Calculated properties

Calculations on the reaction MoCp2H2 → MoH(C5H5)2* + H* (opening one of the surface's Si-Si bonds; MoCp2H2 = bis(cyclopentadienyl)dihydridomolybdenum) on H/Si(100)-(2×1) at one H per dimer atom (A = 1.18 nm² per cell) with optB88-vdW//r2SCAN+rVV10 (remark: not checked against measurements) yield a ΔE, separated reactants → adsorbed products of -0.68 eV.

With ωB97X-D3(BJ), we obtain for an intermediate of the gas-phase ligand exchange InCl3 + AlI3 → InCl2I + AlClI2 (singlet, with both the old and the new bonds) an Al–Cl distance (bond formed in the reaction) of 2.24 angstrom and a Mayer bond order of the Al–Cl bond formed in the reaction of 0.79.

Calculations on a Zn atom (bonded to 4 O; 3.64 Å from the defect) at an O vacancy (charge +2; the missing O was bonded to 1 In and 2 Zn; nearest metals Zn at 2.2 Å, Zn at 2.3 Å, In at 2.4 Å, Zn at 3.1 Å and In at 3.1 Å) in amorphous mixed oxide of indium, gallium and zinc in the atomic proportions 2:1:3 with DFT (r2SCAN) (remark: not checked against measurements; a learned potential made the glass; without the cell's charged background, about 0.2 eV higher per unit of positive charge; with the core hole its sign may differ) yield a Zn 1s binding energy shift in the initial-state approximation, relative to the Zn mean in the pristine film of 0.12 eV and a ΔEB(Zn 1s, initial state) with respect to the same site in the defect-free cell of 0.00 eV.

Calculations on an O atom (bonded to 2 Ga and 1 Zn; 2.94 Å from the defect) at interstitial H (charge -1; as a hydroxyl; nearest metals Ga at 2.5 Å, Zn at 2.5 Å, In at 2.7 Å, Zn at 3.0 Å and In at 3.1 Å) in amorphous InGaZnO4 of low density (5.24 g/cm³) with LAK on r2SCAN geometries (remark: such values missed their lab check; a learned potential made the glass; it may ionize in a larger cell; metals trap two of the electrons, and in HSE06 such forms are almost never as stable as charge +1; includes a lasting rearrangement of the glass) yield a ¹⁷O quadrupolar coupling constant C_Q of -4.43 MHz.